DFT results

1. amorphous SiO2 with 4.1 OH per nm², reaction Ru(dmbd)(CO)3 → Ru(dmbd)(CO)2* + CO (Ru(dmbd)(CO)3 = tricarbonyl(2,3-dimethylbutadiene)ruthenium) at a full inhibitor layer of trimethoxy(propyl)silane (bound by Si(nPr)(OMe)3 + H* → SiC5H13O2* + CH4O; 2.8 per nm²), 1.45 nm² cell, gas at 10 Pa: transition-state theory on r2SCAN+rVV10 (remark: not checked against measurements; from a constrained structure, not a true saddle; one patch of a glass that a learned potential made; the slab has a lower form; with estimated vibrations) log10 of the attempt frequency for reaction from the adsorbed state in s⁻¹ at 250 °C 11.1, log k (base 10, k in s⁻¹) for the surface reaction from the adsorbed state at 250 °C -35.7
2. clean Ru(0001) surface, reaction HfCp(NMe2)3 → Hf(C5H5)(NMe2)2* + NMe2* (HfCp(NMe2)3 = (cyclopentadienyl)tris(dimethylamido)hafnium) at a full inhibitor layer of CF3COOH (bound by CF3COOH → C2O2F3* + ½ H2; 6.3 per nm²), less one molecule per cell,, 1.57 nm² periodic slab, gas held at 10 Pa: transition-state theory on r2SCAN+rVV10 (remark: not checked against measurements; an unconfirmed saddle; the adsorbed precursor is ionized, so this holds only at about one per cell; the inhibitors move aside, over an unknown barrier; with estimated vibrations) log10 of the attempt frequency for reaction from the adsorbed state in s⁻¹ at 250 °C 8.4, log k (base 10, k in s⁻¹) for the surface reaction from the adsorbed state at 250 °C -6.0